With LDA, we obtain for rock-salt MgO with 2 Sc and 2 Li on Mg sites in a 16-formula-unit supercell (minimum-energy arrangement found, unstressed, SG C2/m, axes of the pseudocubic cell labeled a ≤ b ≤ c, single domain, T = 0 K, fixed strain) (remark: not checked against measurements; r2SCAN+rVV10 misses the rise in permittivity seen in real (Be,Mg)O films) a permittivity between fields of ±1 MV/cm (along c) of 12.1, a polarization induced by 1 MV/cm (along c) of 0.98 μC/cm² and an energy density stored at 1 MV/cm (along c) of 0.49 J/cm³.
Calculations on perovskite (BaTiO3)_8 containing 1 substitutional Cd at Ba positions (stress-free, space group Amm2, pseudocubic axes a ≤ b ≤ c, single domain at 0 K and fixed strain) with LDA (remark: the same calculation in r2SCAN+rVV10 missed its lab check; functionals give different space groups; the cell is polar, so this may be a frozen ferroelectric's response; one mode may be slightly unstable) yield a permittivity between fields of ±1 MV/cm (along a) of 171, a polarization induced by 1 MV/cm (along a) of 15.08 μC/cm² and an energy density stored at 1 MV/cm (along a) of 5.28 J/cm³.
With r²SCAN+rVV10 with PBEsol's Born charges and ε∞, we obtain for perovskite SrZrO3 with 1 In and 1 Ta both substituting for Zr per 8 formula units (minimum-energy arrangement found, unstressed, SG P-1, axes of the pseudocubic cell labeled a ≤ b ≤ c, single domain, T = 0 K, fixed strain) (remark: not checked against measurements) a permittivity between fields of ±1 MV/cm (along a) of 36.8, a polarization induced by 1 MV/cm (along a) of 3.17 μC/cm² and an energy density stored at 1 MV/cm (along a) of 1.57 J/cm³.
With LDA, we obtain for perovskite (SrZrO3)_8 containing 6 substitutional Sn at Zr positions (monodomain at 0 K and constant strain, one unstressed quasi-random configuration, SG P21/m, pseudocubic lattice parameters a ≤ b ≤ c) (remark: not checked against measurements) a permittivity between fields of ±1 MV/cm (along a) of 19.8, a polarization induced by 1 MV/cm (along a) of 1.66 μC/cm² and an energy density stored at 1 MV/cm (along a) of 0.83 J/cm³.
With LDA, we obtain for anatase TiO2:Dy,H (1 Dy replacing Ti, 1 interstitial H, 16-formula-unit cell) (lowest-energy config. found, stress = 0, SG P1, ideal anatase axes, a ≤ b, single domain, const. strain, T = 0 K) (remark: the same calculation in r2SCAN+rVV10 missed its lab check; functionals disagree on whether it's polar; the cell is polar, so this may be a frozen ferroelectric's response) a permittivity between fields of ±1 MV/cm (along a) of 53.4, a polarization induced by 1 MV/cm (along a, in the stiffer sense) of 4.08 μC/cm², an energy density stored at 1 MV/cm (along a, in the stiffer sense) of 2.03 J/cm³, a polarization induced by 1 MV/cm (along a, in the softer sense) of 5.20 μC/cm² and an energy density stored at 1 MV/cm (along a, in the softer sense) of 2.70 J/cm³.
Calculations on rock-salt MgO with 1 Ti on Mg sites and 1 Mg vacancy in a 16-formula-unit supercell (minimum-energy arrangement found, unstressed, SG I4/mmm, axes of the pseudocubic cell labeled a ≤ b ≤ c, single domain, T = 0 K, fixed strain) with LDA (remark: not checked against measurements; r2SCAN+rVV10 misses the rise in permittivity seen in real (Be,Mg)O films) yield a permittivity between fields of ±1 MV/cm (along b) of 12.9, a polarization induced by 1 MV/cm (along b) of 1.06 μC/cm² and an energy density stored at 1 MV/cm (along b) of 0.53 J/cm³.
With PBEsol, we obtain for perovskite BaTiO3 with 1 Al and 1 Nb both substituting for Ti per 8 formula units (lowest-energy configuration found, relaxed at zero stress, space group Cm, pseudocubic axes a ≤ b ≤ c, single domain, clamped, 0 K) (remark: the same calculation in r2SCAN+rVV10 missed its lab check; seems to include a switch that may be irreversible; the cell is polar, so this may be a frozen ferroelectric's response) a permittivity between fields of ±1 MV/cm (along b) of 122, a polarization induced by 1 MV/cm (along b, in the stiffer sense) of 5.82 μC/cm², an energy density stored at 1 MV/cm (along b, in the stiffer sense) of 2.74 J/cm³, a polarization induced by 1 MV/cm (along b, in the softer sense) of 15.63 μC/cm² and an energy density stored at 1 MV/cm (along b, in the softer sense) of 6.85 J/cm³.
With PBEsol, we obtain for perovskite SrZrO3 with 1 Cd for Sr in 8 formula units (stress-free, space group Pm, pseudocubic axes a ≤ b ≤ c, single domain at 0 K and fixed strain) (remark: not checked against measurements; the cell is polar, so this may be a frozen ferroelectric's response) a permittivity between fields of ±1 MV/cm (along a) of 39.0, a polarization induced by 1 MV/cm (along a, in the stiffer sense) of 3.32 μC/cm², an energy density stored at 1 MV/cm (along a, in the stiffer sense) of 1.65 J/cm³, a polarization induced by 1 MV/cm (along a, in the softer sense) of 3.41 μC/cm² and an energy density stored at 1 MV/cm (along a, in the softer sense) of 1.70 J/cm³.
With r²SCAN+rVV10 with PBEsol's Born charges and ε∞, we obtain for Nd/Al co-doped CaTiO3 perovskite (2 Nd replacing Ca and 2 Al replacing Ti per 8 f.u.) (single SQS cell, no applied stress, space group Pm, pseudocubic a ≤ b ≤ c, one domain, 0 K, clamped lattice) (remark: this method missed its lab check; the perovskite cell's tilts and polarity may come from its cation order; the cell is polar, so this may be a frozen ferroelectric's response; r2SCAN+rVV10 overestimates undoped CaTiO3's permittivity) a permittivity between fields of ±1 MV/cm (along a) of 103, a polarization induced by 1 MV/cm (along a) of 9.01 μC/cm² and an energy density stored at 1 MV/cm (along a) of 3.56 J/cm³.
With LDA, we obtain for the 8-formula-unit perovskite SrZrO3 cell containing 2 Nd in place of Sr and 1 vacant Sr site (minimum-energy configuration among those sampled, fully optimized, Pm symmetry, a ≤ b ≤ c in pseudocubic notation, monodomain, clamped-cell response at 0 K) (remark: not checked against measurements) a permittivity between fields of ±1 MV/cm (along a) of 30.0, a polarization induced by 1 MV/cm (along a, in the stiffer sense) of 2.54 μC/cm², an energy density stored at 1 MV/cm (along a, in the stiffer sense) of 1.27 J/cm³, a polarization induced by 1 MV/cm (along a, in the softer sense) of 2.59 μC/cm² and an energy density stored at 1 MV/cm (along a, in the softer sense) of 1.31 J/cm³.
Calculations on anatase TiO2:Gd,H (1 Gd replacing Ti, 1 interstitial H, 16-formula-unit cell) (lowest-energy config. found, stress = 0, SG P1, ideal anatase axes, a ≤ b, single domain, const. strain, T = 0 K) with LDA (remark: the same calculation in r2SCAN+rVV10 missed its lab check; functionals disagree on whether it's polar; the cell is polar, so this may be a frozen ferroelectric's response) yield a permittivity between fields of ±1 MV/cm (along a) of 46.1, a polarization induced by 1 MV/cm (along a, in the stiffer sense) of 3.96 μC/cm², an energy density stored at 1 MV/cm (along a, in the stiffer sense) of 1.97 J/cm³, a polarization induced by 1 MV/cm (along a, in the softer sense) of 4.02 μC/cm² and an energy density stored at 1 MV/cm (along a, in the softer sense) of 2.00 J/cm³.
Calculations on rutile-phase TiO2 doped substitutionally with 1 Bi in place of Ti and interstitially with 1 H per 16 formula units (most stable of the configurations considered, sp. gr. P1, a ≤ b (ideal rutile axes), single domain at 0 K, cell fixed at its stress-free shape and volume) with PBEsol (remark: the same calculation in r2SCAN+rVV10 missed its lab check; the rutile cell can't hold a distortion that may lower it; functionals disagree on how polar it is; the cell is polar, so this may be a frozen ferroelectric's response; undoped rutile TiO2 comes out much too soft) yield a permittivity between fields of ±1 MV/cm (along c) of 355, a polarization induced by 1 MV/cm (along c, in the stiffer sense) of 22.75 μC/cm², an energy density stored at 1 MV/cm (along c, in the stiffer sense) of 8.17 J/cm³, a polarization induced by 1 MV/cm (along c, in the softer sense) of 39.99 μC/cm² and an energy density stored at 1 MV/cm (along c, in the softer sense) of 14.17 J/cm³.